Simulation summary

Compound  Space group  System  Theory  Remark  Result
MnKSbCl₆  No. 149  neutral potassium self-interstitial (Kᵢ), 27-atom host supercell  HLE16  -  net spin moment of the cell 14 μB; largest spin moment on one atom 4.649 μB
MoP (molybdenum monophosphide)  No. 156  calcium substitutional on molybdenum (Ca_Mo), sublattice concentration 1/18  PET-MAD-S 1.6 (machine-learned potential)  -  substitution energy 1.1 eV
MnFe2Co3  P4/mmm  (110) surface, 8.0 Å film  HSE  doubtful: it includes the strain energy of another functional's geometry  surface energy 2.3 J/m²
(100) CuPt₂Co surface  No. 139  film thickness 3.8 Å  r²SCAN  -  net magnetic moment 0.7 μB per atom
HfTiIr2Ni4Ge4  I4mm  -  BLYP  doubtful: it includes the strain energy of another functional's geometry  energy of mixing from TiIrNi2Ge2 and HfIrNi2Ge2 in the P4mm structure 2.120 meV/atom
PtSr₂H₆  No. 64  neutral hydrogen self-interstitial (Hᵢ), 36-atom host supercell  Hartree-Fock  doubtful  net spin moment of the cell 0.000 μB; largest spin moment on one atom 0.000 μB
SnCdAg₂Te₄  No. 121  antimony substitutional on tellurium (Sb_Te), sublattice concentration 1/16  HSE  -  calculated gap between filled and empty levels 0.000 eV
bcc gold  -  -  HSE  -  density of states within about 0.4 eV of the Fermi level 0.237 states/eV per atom